Calculated properties

Crystal; Space group; System; Functional; Remark; Result
CdGaSbS; R3m; Cd vacancy; hybrid DFT (HSE06); -; "ε(1−/0) − Ev 0.03 eV; Ec − ε(1−/0) 0.88 eV; ε(2−/1−) − Ev 0.12 eV; Ec − ε(2−/1−) 0.79 eV"
high-temperature barium metasilicate; -; (100) surface plane, SiO termination above Ba2O4, from the bulk band edges; DFT (r2SCAN); -; EA 0.9 eV
α-quartz silica; -; complex of a C-for-Si substitution and an O vacancy (C_Si–V_O); hybrid DFT (HSE06); -; "ε(2−/1−) − Ev 7.57 eV; Ec − ε(2−/1−) 0.21 eV"
monoclinic Ca2P2S6; P2_1/c, #14; Br-for-S substitution (Br_S), Wyckoff position 4e (0.38, 0.01, 0.76), at the chemical potential limit most favorable to the defect; r2SCAN with HSE06 band edges; -; formation energy (EF = Eg/2) 1.57 eV
hexagonal ScMgAu2Si2; P-6m2, #187; (10-10) surface plane, 2 Au termination above 2 Si; DFT (r2SCAN); -; work function Φ 4.5 eV
CaN; C2/m; (31-1) surface, ending in Ca over CaN2; DFT (r2SCAN); -; surface energy 0.7 J/m²
rhombohedral Ba3Sc4O9; R-3m, #166; (01-12) surface plane, a half-occupied layer of BaO termination above O; DFT (r2SCAN); -; "outward shift δz of outer O atoms with respect to mid-slab 0.07 Å; outward shift δz of outer Ba atoms with respect to mid-slab -0.21 Å"
orthorhombic indium titanate; Pnma, #62; Ni-for-In substitution (Ni_In), Wyckoff 4c, x = 0.17, y = 0.25, z = 0.74; hybrid DFT (HSE06); -; "ε(0/1+) − Ev 0.76 eV; Ec − ε(0/1+) 2.93 eV; ε(1−/0) − Ev 1.15 eV; Ec − ε(1−/0) 2.54 eV"
tetragonal Pd2Ag; I4/mmm, #139; (103) surface plane, Pd2Ag termination above Pd2Ag; DFT (r2SCAN); -; surface energy 1.3 J/m²
orthorhombic Yb3Cu4Ge4; Immm, #71; (121) surface plane, Cu termination above Ge; DFT (r2SCAN); -; average surface stress (fxx + fyy)/2 (positive in tension) 0.4 N/m
orthorhombic cesium thiocyanate; Pnma, #62; (100) surface plane, S termination above C (out of CsC), N, Cs (out of CsC) and S, from the bulk band edges; hybrid DFT (HSE06); -; ionization energy 7.7 eV
rhombohedral RbYO2; R-3m, #166; H interstitial (H_i); r2SCAN with HSE06 band edges; -; "ε(1−/1+) − Ev 3.64 eV; Ec − ε(1−/1+) 1.52 eV"
Ba3P2; Ia-3; (110) surface, ending in P over 2 Ba, from the bulk band edges; hybrid DFT (HSE06); -; ionization energy 3.3 eV
orthorhombic BaSrSnSe4; Ama2, #40; (100) surface plane, a half-occupied layer of Ba termination above Se; r2SCAN+rVV10; -; outward shift δz of outer Ba atoms with respect to mid-slab -0.32 Å
wurtzite GaN; P63mc; Si on Ga's site next to a vacancy of N; DFT (r2SCAN); Si_Ga–v_N(+4) may not be converged; binding energy Eb (Si_Ga¹⁺ + V_N³⁺ ⇌ (Si_Ga-V_N)⁴⁺, positive if bound) -1.53 eV
tetragonal AgCuCdSiTe4; I-4, #82; Ag vacancy (V_Ag), defect formation energy minimized over growth conditions; r2SCAN+rVV10 with HSE06 band edges; -; "formation energy (charge 0, Fermi level at VBM) 0.48 eV; formation energy (charge -1, Fermi level at VBM) 0.51 eV"